Calculated properties

When Ca3AuZn in C2/m is calculated with DFT (r2SCAN), the plasma frequency ω_p is 3.35 eV, the Fermi velocity v_F (rms) is 4.27 ×10⁵ m/s, the product of resistivity and mean free path is 20.4 ×10⁻¹⁶ Ω m², the lowest Drude plasma frequency is 3.17 eV, the maximum plasma frequency is 3.57 eV and the resistivity–mean free path product along the best axis is 18.7 ×10⁻¹⁶ Ω m².

When Ti6InBi intermetallic in Amm2, orthorhombic is calculated with DFT (r2SCAN), the avg. Bader charge (Ti) is 0.52 e, the avg. Bader charge (In) is -1.52 e and the avg. Bader charge (Bi) is -1.62 e.

When PuNi4Cd in F-43m is calculated with DFT (r2SCAN), the Pu-projected spin moment magnitude from a calculation with spin-orbit coupling is 4.14 Bohr magnetons, the Ni-projected spin moment magnitude from a calculation with spin-orbit coupling is 0.12 Bohr magnetons and the net spin magnetisation including spin-orbit coupling is 0.00 μB per formula unit.

When SrYZn4 in P6/mmm is calculated with DFT (r2SCAN), the V/N is 22.4 Å³/atom.

We ran DFT (r2SCAN) on the barium copper phosphide BaCu2P2 in I4/mmm, tetragonal and found that its EFG V_zz (Ba) is 1.63 ×10²¹ V/m², its (V_xx − V_yy)/V_zz at the Ba site is 0.00, its absolute value of eQV_zz/h at the barium nucleus is 9.32 MHz, its position of the highest-frequency peak in the barium NQR spectrum is 4.66 MHz, its EFG V_zz (Cu) is 0.62 ×10²¹ V/m² and its (V_xx − V_yy)/V_zz at the Cu site is 0.00.

We ran DFT (r2SCAN) on ZrCoIn intermetallic in Pmma, orthorhombic and found that its max. atomic-sphere spin moment m_s is 1.26 Bohr magnetons and its energy of the most stable non-altermagnetic spin configuration with respect to the most stable altermagnetic one is -14 meV per magnetic atom.

We ran DFT (r2SCAN) on EuAcPd4 intermetallic in F-43m, cubic and found that its Eu-projected spin moment magnitude from a calculation with spin-orbit coupling is 6.82 Bohr magnetons and its net spin magnetisation including spin-orbit coupling is 7.16 μB per formula unit.

When La3Bi intermetallic in Pm-3m, cubic is calculated with r²SCAN+rVV10, the Bi 6p PDOS per atom integrated over occupied states is 3.5 and the DOS-weighted average of E − E_F over occupied Bi 6p states is -2.74 eV.

When the palladium iridium vanadium oxide PdIrVO6 in P-31c, trigonal is calculated with DFT (r2SCAN), the density-of-states mass of conduction electrons is 2.2 mₑ, the 300 K effective density of conduction-band states N_C is 7.9e+19 cm^-3, the gap to the next-higher conduction band is 0.43 eV, the hole eff. mass is 1.9 mₑ, the DOS effective mass m*_DOS (holes) is 13 mₑ and the effective density of states for holes at room temperature is 1.2e+21 cm^-3.

We ran DFT (r2SCAN) on CaGd2O4 in Cmcm and found that its max. atomic-sphere spin moment m_s is 6.83 Bohr magnetons and its energy of the most stable non-altermagnetic spin configuration with respect to the most stable altermagnetic one is -2.9 meV per magnetic atom.

When CsNaTiTe3 in C2/c is calculated with r²SCAN+rVV10, the V/N is 36.6 Å³/atom.

When C17H12Cl2N2O2Pb in P-1, triclinic is calculated with r²SCAN+rVV10, the N 2p PDOS per atom integrated over occupied states is 3.6, the occupied N 2p band centre relative to the VBM is -4.52 eV, the H 1s PDOS per atom integrated over occupied states is 0.7, the occupied H 1s band centre relative to the VBM is -6.01 eV, the Pb 6s PDOS per atom integrated over occupied states is 1.9 and the occupied Pb 6s band centre relative to the VBM is -5.36 eV.

When V3Co3Pt2 in Pmmm is calculated with DFT (r2SCAN), the mean ε2 over 800–2500 nm (interband only, no Drude term) is 50.

We ran r²SCAN+U+rVV10 on the iron indium chloride FeIn2Cl8 in C2/m, monoclinic and found that its minimum indium–chlorine bond distance d_min is 2.33 Å and its minimum iron–chlorine bond distance d_min is 2.48 Å.

When Nb10Ge6C in P-31m is calculated with DFT (r2SCAN), the modulus of rigidity is 109 GPa, the Young's modulus of elasticity is 277 GPa, the negative ratio of transverse to axial strain is 0.27, the D_calc is 8.44 g cm⁻³, the bulk modulus is 197 GPa and the A^U is 0.08.

We ran DFT (r2SCAN) on the actinium osmium silicide AcOs2Si2 in I4/mmm, tetragonal and found that its worst-axis ρ_0λ is 29.3 ×10⁻¹⁶ Ω m².

When B2EuN2Rh2Y in P4mm, tetragonal is calculated with DFT (r2SCAN), the Eu 5d PDOS at E_F (states/eV/Eu atom) is 0.13, the Eu 4f PDOS at E_F (states/eV/Eu atom) is 2.75, the Y 4d PDOS at E_F (states/eV/Y atom) is 0.16, the Rh 4d PDOS at E_F (states/eV/Rh atom) is 0.35, the B 2p PDOS at E_F (states/eV/B atom) is 0.15 and the N 2p PDOS at E_F (states/eV/N atom) is 0.11.

When palladium(II) oxychloride (Pd2OCl2) in I41/amd, tetragonal is calculated with hybrid DFT (HSE06), the calculated E_gap is 2.49 eV.

When HfVZn4 intermetallic in F-43m, cubic is calculated with DFT (r2SCAN), the CIELAB lightness L* is 80, the CIELAB red-green coordinate a* is 2, the b* is 1 and the colour coordinate C* (CIELAB) is 2.

We ran DFT (r2SCAN) on the rubidium radium bismuth oxide RbRa2BiO5 in Immm, orthorhombic and found that its calculated E_gap is 1.77 eV.

We ran DFT (r2SCAN) on the yttrium iron iridium germanide Y2FeIr4Ge3 in P-4m2, tetragonal and found that its Fe-projected spin moment magnitude from a calculation with spin-orbit coupling is 2.95 Bohr magnetons.

When C36 NbZn2 in P63/mmc is calculated with DFT (r2SCAN), the reflectance at a wavelength of 450 nm is 48 %, the reflectance at a wavelength of 550 nm is 54 %, the reflectance at a wavelength of 633 nm is 55 % and the reflectance at a wavelength of 650 nm is 56 %.

When MgAg4 intermetallic in I4/m, tetragonal is calculated with DFT (r2SCAN), the avg. Bader charge (Mg) is 1.57 e and the avg. Bader charge (Ag) is -0.39 e.

We ran DFT (r2SCAN) on Lu(CH3ON)2(HCO2)3 in C2, monoclinic and found that its m_h at 14° to the (001) plane normal is 2.0 mₑ, its hole effective mass along the b axis is 6.3 mₑ and its m_h* (14° from a) is 9.9 mₑ.